Simulation summary

Sr₃Ca₂Pt₂ (space group No. 12) by DFT-r2SCAN -> Fermi-level DOS including spin-orbit effects 0.32 per eV per atom
Zr₃Cu₄Sn₂ (space group No. 189) by DFT-r2SCAN -> Fermi-level DOS including spin-orbit effects 0.44 per eV per atom
AuZn₄ (space group No. 87) by DFT-r2SCAN -> Fermi-level DOS including spin-orbit effects 0.23 per eV per atom
PaS₂ (space group No. 189) by DFT-r2SCAN -> Fermi-level DOS including spin-orbit effects 0.41 per eV per atom
SrPt₄Ag (space group No. 216) by DFT-r2SCAN -> Fermi-level DOS including spin-orbit effects 0.41 per eV per atom
Sc₃HfZn₄ (space group No. 123) by DFT-r2SCAN -> Fermi-level DOS including spin-orbit effects 0.79 per eV per atom, cohesive energy with SOC 3.35 eV/atom
Ca₃Ni₂Sn₃ (space group No. 63) by DFT-r2SCAN -> Fermi-level DOS including spin-orbit effects 0.68 per eV per atom
Cs₂PtAs (space group No. 38) by r²SCAN+rVV10 -> Fermi-level DOS including spin-orbit effects 0.38 per eV per atom
ScPu₂Cl₆ (space group No. 12) by r²SCAN+rVV10 -> Fermi-level DOS including spin-orbit effects 0.63 per eV per atom
Sr₂Pd₆Sb (space group No. 12) by DFT-r2SCAN -> Fermi-level DOS including spin-orbit effects 0.50 per eV per atom
Y₈As₃PTe₄ (space group No. 166) by r²SCAN+rVV10 -> Fermi-level DOS including spin-orbit effects 0.40 per eV per atom
CrTi3Te8 (space group R-3m) by r²SCAN+rVV10 -> Fermi-level DOS including spin-orbit effects 0.27 per eV per atom
Mn₄Pd₃Au₈ (space group No. 123) by DFT-r2SCAN -> Fermi-level DOS including spin-orbit effects 0.32 per eV per atom
TiTaAuC (space group No. 160) by DFT-r2SCAN -> Fermi-level DOS including spin-orbit effects 0.25 per eV per atom
Ti₂W (space group No. 164) by DFT-r2SCAN -> Fermi-level DOS including spin-orbit effects 1.03 per eV per atom, cohesive energy with SOC 5.61 eV/atom
SrPtSnSi₂ (space group No. 107) by DFT-r2SCAN -> Fermi-level DOS including spin-orbit effects 0.31 per eV per atom